Simulation summary

tetragonal (P4mm) BaTiO₃(001) sandwiched between short-circuited Ag(001) electrodes (17 cation planes thick, ending in TiO2, fcc Ag strained to fit the film, abrupt single-domain model, planes counted from the interface that the polarization points away from) was studied in r²SCAN+rVV10 (remark: not checked against measurements), where its polar cation–anion off-centring along the film normal in cation layer 13 equals -0.01 Å, its polar cation–anion off-centring along the film normal in cation layer 14 equals -0.03 Å, its polar cation–anion off-centring along the film normal in cation layer 15 equals -0.09 Å, its polar cation–anion off-centring along the film normal in cation layer 16 equals -0.03 Å and its polar cation–anion off-centring along the film normal in cation layer 17 equals -0.14 Å.
Within r²SCAN+rVV10, a shorted capacitor of tetragonal (P4mm) PbTiO3 (001) between Rh-ended RhAl(001) electrodes (17 cation planes thick, ending in PbO, CsCl-type RhAl strained to fit the film, abrupt single-domain model, planes counted from the interface that the polarization points away from) (remark: not checked against measurements; the electrode is strained by up to 7.8%) is found to have a polar cation–anion off-centring along the film normal in cation layer 13 of 0.45 Å, a polar cation–anion off-centring along the film normal in cation layer 14 of 0.33 Å, a polar cation–anion off-centring along the film normal in cation layer 15 of 0.46 Å, a polar cation–anion off-centring along the film normal in cation layer 16 of 0.34 Å and a polar cation–anion off-centring along the film normal in cation layer 17 of 0.44 Å.
tetragonal (P4mm) KNbO₃(001) sandwiched between short-circuited Pd(001) electrodes (16 cation planes thick, ending in NbO2 below and KO above, fcc Pd strained to fit the film, abrupt single-domain model, polarized toward the top interface, planes counted from the interface that the polarization points away from) was studied in r²SCAN+rVV10 (remark: not checked against measurements), where its polar cation–anion off-centring along the film normal in cation layer 13 equals 0.18 Å, its polar cation–anion off-centring along the film normal in cation layer 14 equals 0.12 Å, its polar cation–anion off-centring along the film normal in cation layer 15 equals 0.19 Å and its polar cation–anion off-centring along the film normal in cation layer 16 equals -0.07 Å.
Within r²SCAN+rVV10, tetragonal (P4mm) PbTiO₃(001) sandwiched between short-circuited Pt(001) electrodes (17 cation planes thick, ending in PbO, fcc Pt strained to fit the film, abrupt single-domain model, with Ca in place of all the outermost cations at its top interface, polarized away from the top interface, planes counted from the interface that the polarization points away from) (remark: not checked against measurements) is found to have a polar cation–anion off-centring along the film normal in cation layer 13 of 0.42 Å, a polar cation–anion off-centring along the film normal in cation layer 14 of 0.31 Å, a polar cation–anion off-centring along the film normal in cation layer 15 of 0.42 Å, a polar cation–anion off-centring along the film normal in cation layer 16 of 0.31 Å and a polar cation–anion off-centring along the film normal in cation layer 17 of 0.43 Å.